DFT results

With DFT (PBEsol), we obtain for Ge3Sn3Se5Te [No. 12] a computed band gap of 0.00 eV. With DFT (PBEsol), we obtain for Cu7Cd [No. 225] (+1.5% uniaxial strain along [001], other dimensions held) a density of states within about 0.2 eV of the Fermi level of 0.316 states/eV per atom, an energy relative to the unstrained cell of 1.372 meV/atom and a uniaxial stress, positive in tension of 2.568 GPa. With hybrid DFT (HSE06), we obtain for ordered Cd0.25Hg0.75S [No. 215] (on the lattice of MgHg3S4) a bulk modulus of 68 GPa. With HSEsol, we obtain for KNaSr2Cl6 [No. 146] (+2.25% uniaxial strain along [11-20], other dimensions held) a computed smallest direct gap of 6.436 eV. With MS-PBEl, we obtain for Zr3MoCN3 [No. 123] an energy of formation of -1.12 eV/atom. With vdW-DF-C09, we obtain for Mn2N [No. 194] a volume of 8.6 Å³/atom. Calculations on FeRh2Ga [No. 123] with SCAN+rVV10 yield a computed band gap of 0.00 eV. With HSE12s, we obtain for ZrMn6GaSi5 [No. 187] (remark: doubtful) a volume of 16.0 Å³/atom.